Computed values

At the r²SCAN level, Cu2HfS3(100) surface (P21/m) (6.0 Å film) shows an ionization potential of 5.02 eV. At the HSE level, Ti2AlO5(001) surface (Cmcm) (9.7 Å film) (remark: doubtful) shows an electron affinity of 2.85 eV. At the HLE16 level, the (110) surface plane of Li-aegirine (LiFeSi2O6) (C2/c) (12.6 Å film) (remark: not the ground state) shows an ionization potential of 9.05 eV. According to GGA-PBEsol, YRhPdZn(110) surface (F-43m) (6.8 Å film) (remark: doubtful) has a density of states within about 0.2 eV of the Fermi level of 0.490 states/eV per atom. According to BEEF-vdW, Cd2Zn3S2Se3(11-20) surface (R3m) (8.0 Å film) has a calculated band gap of 1.76 eV. At the WC level, MoMn2Ga (P4/mmm) (remark: doubtful) shows a net moment of 0.96 μB per atom. According to SOGGA, RuCoNi (C2/m) has a net moment of 0.56 μB per atom. According to r²SCAN, MgYPd2 (P4/mmm) has a lattice constant a of 3.383 Å and a lattice constant c of 6.544 Å. According to GGA-PBEsol, ReMo2WB8 (Pm) has an energy of formation of -0.40 eV per atom. At the HSE level, Ca at the La position (Ca_La) in La2ZrO5 (Cmcm) (1 in 8) shows a calculated widest gap near the Fermi level of 3.093 eV, a calculated gap between filled and empty levels of 2.126 eV, a net spin moment of the cell of 1 μB and a largest spin moment on one atom of 0.741 μB. At the HISS level, TiPd4Ni3Ge4(001) surface (P-42m) (19.2 Å film) shows a density of states within about 0.2 eV of the Fermi level of 0.319 states/eV per atom, a spin polarisation near the Fermi level of -11.94 % and a largest spin moment on one atom of 1.192 μB. At the PET-OMat-S (machine-learned potential) level, a neutral Ti-on-Ni antisite (Ti_Ni) (8-fold site) in TiNi2Te3 (P21/m) (24-atom cell, from the pure elements) (remark: doubtful: it includes the strain energy of another functional's geometry) shows a defect formation energy of -0.58 eV. At the optB86b-vdW level, a neutral native N interstitial (N_i) in defect wurtzite HC2N3 (48-atom cell) shows a net spin moment of the cell of 1 μB and a largest spin moment on one atom of 0.486 μB. According to r2SCAN+rVV10, Co at the Mg position (Co_Mg) in magnesium carbodiimide (R-3m) (1 in 16) has a substitution energy of 3.51 eV. At the vdW-DF-cx level, Hf2VSe3Te3 (Cm) (remark: doubtful: it includes the strain energy of another functional's geometry) shows an energy of formation of -0.88 eV per atom. According to PET-OMAD-S (machine-learned potential), Ta6NbWC4N4 (Fmm2) has a shear modulus (Hill average) of 185.5 GPa, a Young's modulus (Hill average) of 462.3 GPa, a highest zone-centre vibration of the computed cell of 620.5 cm⁻¹, an energy of mixing from Ta3NbC2N2 and Ta3WC2N2 in the Pmm2 structure of -8.053 meV/atom, a Poisson's ratio (Hill average) of 0.246 and a longitudinal speed of sound in a polycrystal of 6.261 km/s.